Within DFT-r2SCAN, Sc₂Au₄ZnSn in No. 166 is found to have an E$_{form}$ of -0.6 eV/atom. Within DFT-r2SCAN, orthorhombic Ag$_5$Mg$_7$Sr in Imm2 is found to have an E$_{form}$ of -0.2 eV/atom. Within r²SCAN+rVV10, monoclinic CeBaCl$_6$ in C2/m is found to have an E$_{form}$ of -2.5 eV/atom. Within DFT-r2SCAN, orthorhombic Mn$_5$V$_6$Si in Immm is found to have an E$_{form}$ of -0.3 eV/atom. Within DFT-r2SCAN, Y3Pd2PtIn3 in P-62m is found to have an E$_{form}$ of -1.0 eV/atom. Within DFT-r2SCAN, tetragonal SnPt$_2$Sc$_2$ in P4/mbm is found to have an E$_{form}$ of -1.2 eV/atom. Measurements on Mg2CoH5 (P4/nmm) find a formation enthalpy of -215 kJ/mol. Within DFT-r2SCAN, tetragonal dimagnesium cobalt pentahydride (Mg$_2$CoH$_5$) in I4mm is found to have an E$_{form}$ of -0.3 eV/atom. Within DFT-r2SCAN, orthorhombic aurous sulfide (Au$_2$S) in Cmcm is found to have an E$_{form}$ of 0.0 eV/atom.